First-principles data

band alignment (HSE06, as a correction to r²SCAN+rVV10) run on (001) BaSeO3 surface (space group P21/m) (remark: about 0.3 eV less on a face of like energy) finished: barrier for electrons from CdTe by HSE06 at the most stable face = 3.00 eV
band alignment (HSE06, as a correction to r²SCAN+U+rVV10) run on ErCrO3 (space group Pnma), (121) surface (remark: about 0.4 eV more on a face of like energy; 4f levels left out) finished: barrier for electrons from CdTe by HSE06 at the most stable face = 1.76 eV
band alignment (HSE06, as a correction to r²SCAN+rVV10) run on Y3CoO6 (space group R-3), (21-34) surface, against: CdTe (remark: about 0.6 eV less on a face of like energy) finished: barrier for electrons from CdTe by HSE06 at the most stable face = 2.72 eV
band alignment (HSE06, as a correction to r²SCAN+rVV10) run on Sr3WO6 (space group R-3), (11-20) surface (remark: from the mean of two faces 0.7 eV apart; about 0.3 eV more on a face of like energy) finished: barrier for electrons from CdTe by HSE06 at the most stable face = 3.43 eV